DFT results

| Compound | System | Functional | Remark | Result |
|---|---|---|---|---|
| a-HfO2 with an OH site density of 6.7 sites/nm² | reaction O-[C3H9Si]* + HfCpCl3 → O-Hf(C5H5)Cl2* + [C3H9Si]Cl (HfCpCl3 = trichloro(cyclopentadienyl)hafnium) at a full inhibitor layer of (dimethylamino)trimethylsilane (bound by SiMe3(NMe2) + H* → SiC3H9* + C2H7N; 2.5 per nm²), 1.19 nm² surface unit cell, gas-phase pressure of 10 Pa | transition-state theory on ωB97M-V//r²SCAN+rVV10 | not checked against measurements; one patch of a glass that a learned potential made; with estimated vibrations | log10 of the rate constant of the reaction from the adsorbed state in s⁻¹ (250 °C) -10.0 |
| a-SiO2 with an OH site density of 4.1 sites/nm² | reaction O-[C3H9Si]* + TiBr4 → O-TiBr3* + [C3H9Si]Br at a full inhibitor layer of (dimethylamino)trimethylsilane (bound by SiMe3(NMe2) + H* → SiC3H9* + C2H7N; 2.8 per nm²), less one molecule per cell,, 1.45 nm² surface unit cell, gas-phase pressure of 10 Pa | transition-state theory on rev-vdW-DF2//r²SCAN+rVV10 | not checked against measurements; one patch of a glass that a learned potential made; the slab has a lower form; with estimated vibrations | log10 of the rate constant of the reaction from the adsorbed state in s⁻¹ (400 °C) -2.5 |